Calculated properties

At the DFT (r2SCAN) level, Pd7RhSe4S4 in P-4 shows a largest atomic moment of 0.64 μB, a magnetisation of 0.00 T and a lead of parallel spins over the best other order of -14 meV per magnetic atom. At the r2SCAN+rVV10 level, W₂As₂O₉ in Pmn2₁, no. 31 shows a magnetic moment of 0.00 μB/atom. At the hybrid DFT (HSE06) level, Ni₄VO₇B in P2/m, no. 10 shows a magnetic moment of 0.00 μB/atom. According to DFT (r2SCAN), HfPdBi₂O₆ in P2₁/c, no. 14 has a magnetic moment of 0.00 μB/atom. According to DFT (r2SCAN), GaBa₂Ge₂ in Cmcm, no. 63 has a volume of 29.9 Å³/atom. According to DFT (r2SCAN), Ag₃Ge₂ in Cmcm, no. 63 has a formation energy of 0.12 eV/atom. At the DFT (r2SCAN) level, Ga₂Mg₃O₆ in Pmma, no. 51 (non-spin-polarized) shows a calculated least direct gap of 3.07 eV. At the hybrid DFT (HSE06) level, AlPtHfLi in F4̄3m, no. 216 shows a calculated band gap of 0.00 eV. At the DFT (r2SCAN) level, Ni2VAl in Fm-3m shows a shear modulus of 64 GPa and a Young's modulus of 175 GPa. At the r2SCAN+rVV10 level, Li₂C₂O₄·8H₂O in P1̄, no. 2 shows a bulk modulus of 28 GPa. At the r2SCAN+rVV10 level, the (10-1) surface of LiGeTe2 in P2/m shows an ionization potential of 4.51 eV. At the r2SCAN+rVV10 level, Bi₃Pd₃Y in C2/m, no. 12 shows a density of 10.58 g/cm³, an energy above competing phases of 188 meV/atom, a cohesive energy of 4.06 eV/atom and a states at Fermi level of 0.49 per eV per atom. According to DFT (r2SCAN), PtYGe in Pmmn, no. 59 has a shear modulus of 60 GPa and a Young's modulus of 156 GPa. According to r2SCAN+U, Cd₄CuO₅ in P2₁/c, no. 14 has a volume of 12.4 Å³/atom. At the DFT (r2SCAN) level, Cr2Mo2N3 in P-3m1 shows a magnetic moment of 0.00 μB/atom. According to DFT (r2SCAN), MnMoC in Pmn2₁, no. 31 has a largest atomic moment of 2.74 μB, a magnetisation of 0.00 T, a size of the spin polarisation at Fermi level of 0.00 % and a lead of parallel spins over the best other order of -33 meV per magnetic atom. At the r2SCAN+rVV10 level, SiP2N4S in Pc shows a volume of 12.8 Å³/atom. At the DFT (r2SCAN) level, YCo2Cu3 in P6/mmm shows a formation energy of -0.14 eV/atom. According to r2SCANh, FeBiSiO₅ in Cc, no. 9 has a formation energy of -2.09 eV/atom. At the r2SCAN+rVV10 level, AlNiAsSe in P3m1, no. 156 shows a formation energy of -0.52 eV/atom. At the DFT (r2SCAN) level, AlHfBa in Cmcm, no. 63 shows a calculated band gap of 0.00 eV. At the DFT (r2SCAN) level, the (110) surface of Be2SiO4 in I-42d shows a surface energy of 1.14 J/m2. According to DFT (r2SCAN), CaBi2O6 in P42/mnm has a formation energy of -1.45 eV/atom. At the r2SCAN+rVV10 level, TaFe₃Se₅ in P2₁, no. 4 shows a largest atomic moment of 3.12 μB, a magnetisation of 0.00 T and a lead of parallel spins over the best other order of -179 meV per magnetic atom. According to r2SCAN+rVV10, Bi₂Mn in P3̄m1, no. 164 has a calculated band gap of 0.00 eV. According to DFT (r2SCAN), PtPd₂V₂ in Immm, no. 71 has a density of 11.73 g/cm³, an energy above competing phases of 31 meV/atom, a cohesive energy of 5.07 eV/atom and a states at Fermi level of 0.81 per eV per atom. At the DFT (r2SCAN) level, the (101̄4) facet of Sc₂GeTe in R3̄m, no. 166 shows a surface energy of 0.66 J/m2. At the r2SCAN+rVV10 level, Mo₂SiO₇ in P2₁, no. 4 shows a formation energy of -2.32 eV/atom. According to DFT (r2SCAN), Ga2O in P21/c has a density of 5.42 g/cm³, an energy above competing phases of 52 meV/atom, a cohesive energy of 3.97 eV/atom and a states at Fermi level of 0.11 per eV per atom. In the lab, Ga2O (phase not stated) shows a density of 4.77 g/cm³. According to DFT (r2SCAN), Hf₃MgNaN₅ in Cm, no. 8 has a volume of 11.7 Å³/atom. At the DFT (r2SCAN) level, Mn₈Si in R3̄, no. 148 shows a largest atomic moment of 3.79 μB, a magnetisation of 0.32 T, a size of the spin polarisation at Fermi level of 20 % and a lead of parallel spins over the best other order of -177 meV per magnetic atom. At the DFT (r2SCAN) level, CoPd5Pb4Se4 in P2/m shows a bulk modulus of 63 GPa.